compound	space group	case	functional	remark	result
rutile germanium dioxide	-	zirconium–vacancy complex (Zr_Ge–V_Ge), in the most stable geometry along its diffusion pathway	r2SCAN	a rival form or path lies close; not checked against measurements	trace of the relaxation volume tensor for q = -4, EF at the VBM 21.9 Å3; defect relaxation volume in charge state -4 at EF = E_CBM -11.0 Å3
polar orthorhombic (Pca21) ZrO2 with La on 6.25% of the cation sites and Nb on 6.25% of the cation sites	-	(001)-oriented film at -2% epitaxial strain, biaxial, one Zr28La2Nb2O64 special quasirandom structure, uniform switching through the t-phase	PBEsol	the same calculation in r2SCAN+rVV10 missed its lab check; real films switch at far lower fields	intrinsic switching field from the maximum slope of the energy path, forward 7.2 MV/cm; intrinsic coercive field for backward switching, from the steepest slope of the energy path 7.4 MV/cm
polar orthorhombic (Pca21) Hf0.75Zr0.25O2 with Mg on 3.12% of the cation sites and compensating vacancies on 1.56% of the O sites	-	stress-free, one quasi-random Hf23Zr8MgO63 cell	LDA	not checked against measurements	unit-cell edge length a 5.181 Å; b-axis lattice parameter 4.985 Å; c-axis lattice parameter 5.017 Å
near-interfacial interstitial C in a stack of nitrided SiO2 on the polar faces of 4H-SiC	-	1.2 Å into the amorphous SiO2 from interface 1, the Si face, (0001), of 4H-SiC against nitrided SiO2, bonded to 1 C + 1 H at charge +2, bonded to 1 C + 1 H + 2 Si at charge -2	r2SCAN	one site in one model; the defect moves or rebonds away from this site; the same calculation in HSE06 missed its lab check	E(+1/0) − EV in terms of the 4H-SiC valence band edge 0.56 eV
clean AlN(10-10) slab	-	C atom (in C2H6N; bonded to 3 H and N; C-N 1.44 Å) of the adsorbed product of the step Hf(NMe2)4 → Hf(NMe2)3* + NMe2*, adsorbed at an areal density of 1.08/nm²	r2SCAN ΔSCF on r2SCAN+rVV10 geometries	not checked against measurements; the product may have lower forms	core-level C 1s binding-energy shift relative to C bonded to 3 H and N in gaseous Hf(NMe2)4, a mean over 8 such atoms -0.47 eV; initial-state contribution to the C 1s core-level binding-energy shift relative to C bonded to 3 H and N in gaseous Hf(NMe2)4, averaged over 8 such atoms 0.98 eV; screening (final-state) component of the C 1s XPS shift relative to the 8-atom average for C bonded to 3 H and N in free Hf[N(CH3)2]4 molecules -1.45 eV
RhCl(CO)2* → RhCl(CO)* + CO* on Rh(211) precovered with 10.3 B atoms/nm²	-	1.07 nm² of surface per periodic cell	r2SCAN+rVV10//rev-vdW-DF2	the same calculation in rev-vdW-DF2 missed its lab check on clean surfaces' barriers; the slab's lower magnetic state isn't used	saddle-point energy with respect to the gaseous reactant -4.30 eV; ΔETS relative to the clean surface (gas-phase reference for both) 0.58 eV
a-InGaO (In:Ga = 1:2)	-	In atom (bonded to 5 O at 2.06 to 2.22 Å), defect-free, melt-quenched sample 5	LAK on r2SCAN geometries	such values missed their lab check, which had only other elements; a learned potential made the glass; the sign means little, as η is near 1	¹¹⁵In NMR quadrupolar coupling parameter C_Q -132 MHz
amorphous Ta3N5	-	reaction Ta-N + HCl → Ta-Cl + H-N of one molecule with one Ta-N bond, at one 2 Å bond picked for a low transition state, with the attacked Ta bonded to 5 N, and the leaving N to 3 Ta at angles of 113° and 137° to the bond	r2SCAN+rVV10	this method missed its lab check on reaction energies; a learned potential made the glass; other bonds change too; the search is unsure in glasses with a metal; the molecule splits at another bond first; the attacked bond doesn't fully break	G(products) − G(reactants) at 25 °C with each gas at 1 bar 0.41 eV; G(products) − G(reactants) at 400 °C with each gas at 1 bar 1.04 eV; G(products) − G(reactants) at 900 °C with each gas at 1 bar 1.85 eV
subsurface interstitial Cl under the Si-terminated Mo3Si(110) surface	-	1.5 Cl atoms/nm², most stable site 2.15 to 4.3 Å deep	rev-vdW-DF2	-	Δz of Cl from the topmost clean-surface atoms (positive outward) -4.02 Å; d_min(Cl–Si) 2.07 Å; d_min(Cl–Mo) 2.22 Å; net charge on chlorine (Bader partitioning) -1.07 e
alpha-Al2O3	R-3c	C on Al's site next to F on O's site, charge +1, spin 1/2, about C1 symmetry, nucleus: O with 1 C at 1.39 Å and 3 Al at 1.97 to 2.19 Å, 1.39 Å from the atom with the most spin	r2SCAN on HSE06 geometries	in a test radical the isotropic part was over 25% off the all-electron value	isotropic ¹⁷O HFCC -21.9 MHz; ¹⁷O anisotropic HFCC A_aniso (A∥ = A_iso + 2A_aniso) -13.9 MHz
4H-silicon carbide	-	silicon-site ruthenium, 4H polytype, charge -1, spin 1/2, on the hexagonal site of Si, about Cs symmetry, nucleus: Si with 4 C at 1.86 to 1.90 Å, 3.09 Å from the atom with the most spin	r2SCAN on HSE06 geometries	-	site spin magnetisation (Voronoi-cell integration) 0.034 electrons
the reaction SiBrN(CH3)2* → SiN(CH3)2* + Br* on Si-terminated Mo5Si3(110)	-	-	RPBE//rev-vdW-DF2	-	barrier height from the adsorbed reactant to the transition state 0.31 eV
reaction Ni(CH2CHCH2)(Cp)* → Ni(cyclo[CCHCHCHCH])(CH2CHCH2)* + H* on Ni/Si-terminated NiSi(111) precovered with 4.3 I per nm²	-	1.16 nm² of surface per periodic cell	rev-vdW-DF2	this method missed its lab check on clean surfaces' barriers; the barrier may be too high, as the path starts above the reactants' lowest state; the layer rearranges into a higher form than its reference, and a lower one may exist; any barrier to entering the layer is left out	saddle-point energy with respect to the gaseous reactant 0.07 eV
clean InP(001)-(2×4) mixed-dimer reconstruction	-	reaction GeH4(g) → GeH3* + H* (dissociative adsorption; GeH3 goes to the In atom and H to the P atom) at the two atoms of one dimer (bare In and bare P), calculated in a cell of 2.77 square nanometers	HSE06-D3(BJ)//r2SCAN+rVV10	its k-points omit Γ, so the gap may be too wide	calculated thin-slab Eg including surface states prior to reaction 1.69 eV; position of the slab's highest filled level on the vacuum scale prior to the reaction step -4.77 eV; lowest unoccupied energy level of the starting slab with respect to vacuum -3.08 eV; calculated E_gap (thin slab, incl. surface states, TS) 1.71 eV; calculated post-reaction bandgap of the thin slab with surface states included and the products still adsorbed 1.68 eV
nucleophilic cleavage by F⁻ of the Si–N bond in the Si(OH)3-NHSiH3 cluster model of Si3N4 in aqueous media	-	4 additional explicit H₂O, etchant at 1 mol L⁻¹, associative reaction path	ωB97M-V/SMD//B3LYP-D4	this method missed its lab check; ωB97M-V's Si-N barriers are far below those from measured etch rates	gas-phase electronic energy term in the Gibbs free energy barrier ΔG‡ at 25 °C -76.0 kJ mol⁻¹; continuum solvation term of the activation Gibbs energy ΔG‡ at 25 °C 60.8 kJ mol⁻¹; zero-point correction to the Gibbs free energy barrier at 25 °C 9.9 kJ mol⁻¹; thermal enthalpy term in the activation free energy at 25 °C -7.7 kJ mol⁻¹; entropic component of the activation free energy (−TΔS, 25 °C) 71.9 kJ mol⁻¹
an O vacancy near the interface of amorphous ZrO2 on amorphous Al2O3	-	0.1 Å into the amorphous Al2O3 from interface 1, at a site bonded to 2 Al + 1 Zr	r2SCAN	one site in one model; the glass itself may hold the carrier; includes a wider rearrangement of the stack; not converged with the cell's size; a lower structure may be missing; the same calculation in HSE06 missed its lab check	Fermi level above the amorphous ZrO2 VBM at which charge states +2 and 0 have equal formation energy 3.32 eV